Simulation summary

Within harmonic transition-state theory on rev-vdW-DF2, splitting of CHCHCC* into co-products CHCC* and CH* on the (10-15) face of ruthenium (remark: this method missed its lab check on barriers) is found to have a log10 of the forward rate constant in s⁻¹ (200 °C) of 3.6, a log10 of the forward rate constant in s⁻¹ (300 °C) of 5.3, a log10 of the forward rate constant in s⁻¹ (400 °C) of 6.6 and a log10 of the backward rate constant in s⁻¹ (300 °C, per site at unit coverages) of 1.9.

Within harmonic transition-state theory on r²SCAN+rVV10//rev-vdW-DF2, breakdown of Hf(NH₂)Cl already adsorbed on Hf/N-terminated HfN(100) into HfCl* and NH₂* (remark: the same calculation in rev-vdW-DF2 missed its lab check on barriers; the program warned about an electronic state) is found to have a log10 of the forward rate constant in s⁻¹ (200 °C) of -4.6, a log10 of the forward rate constant in s⁻¹ (300 °C) of -1.6, a log10 of the forward rate constant in s⁻¹ (400 °C) of 0.6 and a log10 of the backward rate constant in s⁻¹ (300 °C, per site at unit coverages) of 10.5.

the reaction Cu(hfac)2* → Cu(CF3C(O)CC(CF3)O)(hfac)* + H* on Al-terminated θ-CuAl2(001) precovered with 2.7 CH3 per nm² (1.83 nm² cell, hfac: hexafluoroacetylacetonate) was studied in harmonic transition-state theory on rev-vdW-DF2 (remark: this method missed its lab check on clean surfaces' barriers; the surface itself rearranges; it may split as it lands; the barrier may be too high, as the path starts above the reactants' lowest state; may be too fast, as any rise to the separated fragments isn't counted), where its log10 of the forward rate constant in s⁻¹ (200 °C) equals -12.4, its log10 of the forward rate constant in s⁻¹ (300 °C) equals -7.9 and its log10 of the forward rate constant in s⁻¹ (400 °C) equals -4.8.

the reaction Al(CH3)3* → Al(CH3)2* + CH3* on Al/Ni-terminated NiAl(110) precovered with 5.3 CH3 per nm² (0.94 nm² cell) was studied in harmonic transition-state theory on optB88-vdW//rev-vdW-DF2 (remark: the same calculation in rev-vdW-DF2 missed its lab check on clean surfaces' barriers; the saddle has no imaginary mode on a rigid slab; may be too fast, as any rise to the separated fragments isn't counted), where its log10 of the forward rate constant in s⁻¹ (200 °C) equals 10.4, its log10 of the forward rate constant in s⁻¹ (300 °C) equals 10.8, its log10 of the forward rate constant in s⁻¹ (400 °C) equals 11.0 and its log10 of the reaction probability per collision from the gas (300 °C, if the layer doesn't block it) equals -0.1.

the reaction Al(acac)(CH3)* → Al(CH3)* + acac* on Mo(321) (acac: acetylacetonate) was studied in harmonic transition-state theory on r²SCAN+rVV10//rev-vdW-DF2 (remark: the same calculation in rev-vdW-DF2 missed its lab check on barriers), where its log10 of the forward rate constant in s⁻¹ (200 °C) equals 1.4, its log10 of the forward rate constant in s⁻¹ (300 °C) equals 3.5, its log10 of the forward rate constant in s⁻¹ (400 °C) equals 4.9 and its log10 of the backward rate constant in s⁻¹ (300 °C, per site at unit coverages) equals 0.7.

the reaction CuH* → Cu* + H* on Cu(111) was studied in harmonic transition-state theory on rev-vdW-DF2 (remark: this method missed its lab check on barriers), where its log10 of the forward rate constant in s⁻¹ (200 °C) equals 12.0, its log10 of the forward rate constant in s⁻¹ (300 °C) equals 12.0, its log10 of the forward rate constant in s⁻¹ (400 °C) equals 12.1 and its log10 of the backward rate constant in s⁻¹ (300 °C, per site at unit coverages) equals 10.4.

the reaction CH2CHCH2O* → CH2CHCH2* + O* on Co(0001) was studied in harmonic transition-state theory on RPBE//rev-vdW-DF2, where its log10 of the forward rate constant in s⁻¹ (200 °C) equals 8.4, its log10 of the forward rate constant in s⁻¹ (300 °C) equals 9.3, its log10 of the forward rate constant in s⁻¹ (400 °C) equals 9.9 and its log10 of the backward rate constant in s⁻¹ (300 °C, per site at unit coverages) equals 2.3.

the reaction Co(tmeda)* → Co(CH3N(CH2)CH2CH2N(CH3)CH3)* + H* on Si-terminated CoSi2(111) (tmeda: tetramethylethylenediamine) was studied in harmonic transition-state theory on rev-vdW-DF2 (remark: this method missed its lab check on barriers), where its log10 of the forward rate constant in s⁻¹ (200 °C) equals 2.7, its log10 of the forward rate constant in s⁻¹ (300 °C) equals 4.6, its log10 of the forward rate constant in s⁻¹ (400 °C) equals 6.0 and its log10 of the backward rate constant in s⁻¹ (300 °C, per site at unit coverages) equals 4.7.

Within harmonic transition-state theory on r²SCAN+rVV10//rev-vdW-DF2, the reaction AlH(N(CH3)3)* → Al(N(CH3)3)* + H* on Al-terminated γ-TiAl(110) (remark: the same calculation in rev-vdW-DF2 missed its lab check on barriers; the slab's lower magnetic state isn't used) is found to have a log10 of the forward rate constant in s⁻¹ (200 °C) of 11.2, a log10 of the forward rate constant in s⁻¹ (300 °C) of 11.6, a log10 of the forward rate constant in s⁻¹ (400 °C) of 11.8 and a log10 of the backward rate constant in s⁻¹ (300 °C, per site at unit coverages) of 8.0.

Within harmonic transition-state theory on rev-vdW-DF2, the reaction Ti(NH)* → TiN* + H* on N/Ti-terminated TiN(100) (remark: this method missed its lab check on barriers; the barrier may be too low, as DFT didn't follow the whole path) is found to have a log10 of the forward rate constant in s⁻¹ (200 °C) of 5.1, a log10 of the forward rate constant in s⁻¹ (300 °C) of 6.3, a log10 of the forward rate constant in s⁻¹ (400 °C) of 7.1 and a log10 of the backward rate constant in s⁻¹ (300 °C, per site at unit coverages) of 11.5.

Within harmonic transition-state theory on r²SCAN+rVV10//rev-vdW-DF2, the surface reaction CH₃N(CH₂)CH₂CH₂N(CH₃)CH₃_ads → CH₃N(CH)CH₂CH₂N(CH₃)CH₃_ads + H_ads on CoAl(110), Al/Co termination (remark: the same calculation in rev-vdW-DF2 missed its lab check on barriers; the slab's lower magnetic state isn't used) is found to have a log10 of the forward rate constant in s⁻¹ (200 °C) of 11.3, a log10 of the forward rate constant in s⁻¹ (300 °C) of 11.6, a log10 of the forward rate constant in s⁻¹ (400 °C) of 11.9 and a log10 of the backward rate constant in s⁻¹ (300 °C, per site at unit coverages) of 5.6.

the reaction Mo(HF)NF4* → MoNF4* + HF* on Mo/N-terminated β-Mo2N(001) was studied in harmonic transition-state theory on optB88-vdW//rev-vdW-DF2 (remark: the same calculation in rev-vdW-DF2 missed its lab check on barriers), where its log10 of the forward rate constant in s⁻¹ (200 °C) equals 10.5, its log10 of the forward rate constant in s⁻¹ (300 °C) equals 11.0, its log10 of the forward rate constant in s⁻¹ (400 °C) equals 11.4 and its log10 of the backward rate constant in s⁻¹ (300 °C, per site at unit coverages) equals -0.8.

Within harmonic transition-state theory on rev-vdW-DF2, the reaction CHNH2* → NH2* + CH* on W(110) (remark: this method missed its lab check on barriers) is found to have a log10 of the forward rate constant in s⁻¹ (200 °C) of 8.8, a log10 of the forward rate constant in s⁻¹ (300 °C) of 9.6, a log10 of the forward rate constant in s⁻¹ (400 °C) of 10.2 and a log10 of the backward rate constant in s⁻¹ (300 °C, per site at unit coverages) of -4.6.

the reaction W(N(CH3)2)2* + H* → W(N(CH3)2)* + HN(CH3)2* on Si-terminated tetragonal WSi2(112) was studied in harmonic transition-state theory on rev-vdW-DF2 (remark: this method missed its lab check on barriers; only an estimate, as no saddle converged), where its log10 of the forward rate constant in s⁻¹ (200 °C, per site at unit coverages) equals -0.4, its log10 of the forward rate constant in s⁻¹ (300 °C, per site at unit coverages) equals 2.2, its log10 of the forward rate constant in s⁻¹ (400 °C, per site at unit coverages) equals 4.1 and its log10 of the backward rate constant in s⁻¹ (300 °C, per site at unit coverages) equals 4.8.

CH₃CH₂C(O)CHCCHC* + O* -> CH₃CH₂C(O)CHCCC* + OH* on Ir (211) was studied in harmonic transition-state theory on r²SCAN+rVV10//rev-vdW-DF2 (remark: the same calculation in rev-vdW-DF2 missed its lab check on barriers), where its log10 of the forward rate constant in s⁻¹ (200 °C, per site at unit coverages) equals -9.9, its log10 of the forward rate constant in s⁻¹ (300 °C, per site at unit coverages) equals -5.7, its log10 of the forward rate constant in s⁻¹ (400 °C, per site at unit coverages) equals -2.8 and its log10 of the backward rate constant in s⁻¹ (300 °C, per site at unit coverages) equals -2.2.

Within harmonic transition-state theory on RPBE//rev-vdW-DF2, Rh(CO)(ads) → Rh(ads) + CO(ads) on Rh(111) is found to have a log10 of the forward rate constant in s⁻¹ (200 °C) of 8.5, a log10 of the forward rate constant in s⁻¹ (300 °C) of 9.3, a log10 of the forward rate constant in s⁻¹ (400 °C) of 9.8 and a log10 of the backward rate constant in s⁻¹ (300 °C, per site at unit coverages) of 11.4.